Crystal, Symmetry, Case, Method, Remark, E_form [eV]
Nb5WC3 (niobium tungsten carbide), P3m1, "Nb_W (q = 0) center, 36-atom cell, from the pure elements", HSE06 hybrid DFT, doubtful: it includes the strain energy of another functional's geometry, -0.99